Calculated properties

| Formula | Space group | System | Functional | Remark | Result |
|---|---|---|---|---|---|
| amorphous InGaO_x (In/Ga = 3/1) | - | O atom (bonded to 3 In and 1 Ga at 1.87 to 2.33 Å), defect-free, quenched sample 5 | LAK on r2SCAN geometries | such values missed their lab check; a learned potential made the glass | quadrupole coupling C_Q of ¹⁷O -2.40 MHz |
| bare monoclinic ZrO2(001) substrate | - | ordered monolayer of the phosphonic acid C18H39O3P (R-PO(OH)2 → RPO3H* + H*, R = octadecyl, H* on a surface anion), 2.48 molecules per nm², 2 per cell | rev-vdW-DF2 | not checked against measurements; the surface may rebuild to a lower form; protons moved, so the layer isn't quite the equation's product; includes a rearrangement of the surface | reaction energy per molecule (from the uncoated surface and the gas, negative if favourable) -4.90 eV; reaction energy per area (from the uncoated surface and the gas, negative if favourable) -12.2 eV/nm² |
| gas-phase ion-pair formation e⁻ + AlCl2(iPr-amd) → AlCl(iPr-amd)⁺ + Cl⁻ + e⁻ | - | iPr-amd: N,N'-diisopropylacetamidinato | ωB97M-V//ωB97X-D3(BJ) | not checked against measurements | thermochemical threshold energy at 0 K 7.15 eV |
| monoclinic HfO2 | P21/c | Tc on Hf's site, charge +2, spin 1/2, about C1 symmetry, nucleus: O with 1 Tc at 1.82 Å and 2 Hf at 2.24 to 2.25 Å, 1.82 Å from the atom with the most spin | DD-PBE0 on HSE06 geometries | - | isotropic ¹⁷O hyperfine coupling a 1.75 MHz; axial ¹⁷O hyperfine coupling b (A∥ = a + 2b) -11.9 MHz; quadrupole coupling eQVzz/h of ¹⁷O 5.10 MHz; net spin on the atom (in its Voronoi cell) 0.025 electrons |
| 4H-polytype SiC, (000-1) surface with bilayer steps, remaining dangling bonds terminated by H | - | reaction H(g) + F* → HF(g) (abstraction by a radical) at a surface Si atom at a step's edge, a neighbouring Si bears H, 2.62 nm² cell | r2SCAN+rVV10 | not checked against measurements | adsorption energy before reaction (negative if bound) -0.08 eV; reaction energy (from the separated reactants to the adsorbed products, before desorption) 0.30 eV; desorption energy of the gaseous product 0.44 eV |
| gallium nitride (GaN) | - | Ca-H pair (Ca_{Ga}–H_{i}), charge +1, spin 1/2, about C1 symmetry, nucleus: Ga with 4 N at 1.92 to 1.96 Å, 1.96 Å from the atom with the most spin | r2SCAN on HSE06 geometries | - | quadrupole coupling eQVzz/h of ⁶⁹Ga 15.5 MHz; net spin on the atom (in its Voronoi cell) -0.006 electrons |
| the aqueous oxidation of the Si-C bond of Si(OH)2F-CH3 (a cluster model of a low-k organosilicate) by H2SO5 | - | 3 further explicit waters, etchant at 1 mol/L, its parts already together, an alternative to the lowest path found, multistep oxidation | ωB97M-V/C-PCM//B3LYP-D4 | this method missed its lab check; probably too high, as this functional overestimates saddles with a long O-O bond | Gibbs energy barrier at 25 °C (largest rise from the reactants or any minimum reached first) 153.8 kJ/mol |
| Pca21 ZrO2 with N replacing 1.56% of the anions and Cl replacing 1.56% of the anions | - | stress-free, Zr32O62NCl cell, uniform polarization reversal with the polar and spacer layers swapping roles | r2SCAN+rVV10 | this method missed its lab check; another path to the same state is lower; real films switch at far lower fields | intrinsic coercive field from the path's steepest slope (forward) 12.8 MV/cm; intrinsic coercive field from the path's steepest slope (backward) 9.4 MV/cm |